First-principles data

AM05 gives trigonal Zn2Cu2Mg3P4 [P-3m1] ([11-20] axis strained uniaxially by -0.8%) a mean density of states in a window of roughly ±0.4 eV centred on EF of 0.066 states/eV per atom.
PET-OMat-S (machine-learned potential) gives orthorhombic Zn3STe2 [Imm2] (remark: without LO-TO splitting) an ω_max(Γ) of 281 cm^-1.
PBEsol predicts that tetragonal Al3Cd4AgBa2 [P-4m2] has an enthalpy of formation of -0.21 eV/atom.
PET-MAD-S 1.6 (machine-learned potential) gives tetragonal AlCd4Hf5 [P4/mmm] (under biaxial strain of +0.5% in the (001) plane) an elastic strain energy of 0.538 meV atom⁻¹ and a direction-averaged in-plane stress σip (positive for tension) of 0.855 GPa.
r2SCAN predicts that Pt2Co3In3 [P-62m] has a calculated band gap Eg of 0.00 eV.
optB88-vdW gives GaIn3N2Sb2 [Pm] (remark: doubtful: it includes the strain energy of another functional's geometry) an enthalpy of formation of -0.02 eV/atom.
PBEsol predicts that orthorhombic Al2InB2Sb4P [Imm2] has a reciprocal of the direction-averaged inverse hole effective mass of 0.170 m_e.
LDA predicts that rhombohedral Sc2CoO [R-3m] ([0001] axis strained uniaxially by -3%) has a calculated band gap Eg of 0.00 eV.
TASK gives cubic vanadium disulfide [Pa-3] (FM configuration) a highest spin moment of any atom of 2.475 μB.
HISS predicts that C4F6 [R-3m] (+3% biaxial strain in the (0001) plane, other dimensions held) has a calculated Eg^dir of 8.552 eV.
r2SCAN predicts that hexagonal tantalum diboride (+3.6% uniaxial deformation along [11-20], cell otherwise fixed) has a lowest optical phonon frequency at Γ (imaginary shown as negative) of 336.1 cm^-1.
r2SCAN predicts that Sn3Ge12Pb [P3m1] (-1% uniaxial strain along [11-20]) has a V/N of 26.0 Å³/atom.
r2SCAN predicts that orthorhombic PbTlBr3 [Pnma] (remark: doubtful: the result may have an error that comes from the set-up or the analysis) has a ⟨d⟩ from the Tl site to its 9 NNs of 3.563 Å.
r²SCAN+SOC gives tetragonal Ga2Ti2Fe [P4/mbm] a mean density of states in a window of roughly ±0.2 eV centred on EF of 0.584 states/eV per atom, a highest spin moment of any atom of 2.680 μB and a magnitude of the largest atomic orbital magnetic moment of 0.052 μB.
HSE06 gives tetragonal Ni4Ti3 [I4/mmm] (in the Ti3Pd4 lattice) a mean density of states in a window of roughly ±0.2 eV centred on EF of 0.460 states/eV per atom.
r²SCAN+SOC predicts that Au4SnGeSb2 [Imma] (Imma order with 46% unlike pairs) (remark: doubtful: it includes the strain energy of another functional's geometry) has an enthalpy of formation of 0.02 eV/atom.
BEEF-vdW predicts that orthorhombic Pd5Ni5Fe2 [Pmm2] (ordering with Pmm2 symmetry, 38% of pairs unlike) has a magnetic moment of 0.92 μ_B/atom.
r2SCAN gives orthorhombic ZrSiC2 [Pmc21] a density of 4.595 g cm⁻³, a mean NN distance of 1.953 Å, a cell length a of 3.350 Å, a lattice constant b of 6.209 Å, a unit cell dimension c of 4.981 Å and a ⟨d⟩ from the Zr site to its 4 NNs of 2.209 Å.
PBEsol predicts that ZrCo5 [F-43m] (-3.6% uniaxial strain along [111], other dimensions held) has an elastic strain energy of 17.96 meV atom⁻¹ and a σ (uniaxial, tension positive) of -13.47 GPa.
MACE-MPA-0 (machine-learned potential) gives Cd3Ag2Zn [Cmmm] a compression modulus of 58 GPa.
Experiment gives SiC (3C, F-43m) a smallest direct gap of 5.8 eV (X5v-X1c critical point transition, assigned with band calculation, reflectivity). GFN1-xTB (tight binding) gives 21R-SiC [R3m] a calculated Eg^dir of 2.969 eV.
r2SCAN gives In2Al6As7Bi [P3m1] an enthalpy of formation of -0.44 eV/atom.
TASK gives trigonal MoCl6 [P-31m] (under an applied pressure of 2 GPa) a conduction-band effective mass of 1.01 m_e.
PBEsol predicts that Fe4NiGa2 [R-3m] (-1.5% biaxial strain in the (0001) plane) (remark: doubtful) has an elastic strain energy of 7.646 meV atom⁻¹.